DFT results

With PBEsol, we obtain for a (110)-oriented tetragonal CaY$_{2}$Pd surface in #123 (d$_{slab}$ = 10.0 Å) a vacuum work function of 3.0 eV.